Simulation summary

gas-phase reaction SiH3OC(CF3)(CHC(CF3)(O)) → SiHOC(CF3)(CHC(CF3)(O)) + H2 | transition-state theory on CCSD(T)//ωB97M-V with Lindemann falloff (remark: the same calculation in ωB97M-V missed its lab check on main-group rates) | log10 k(T, p) in s⁻¹ for T = 300 °C, p = 100 Pa, bath gas N₂ -11.3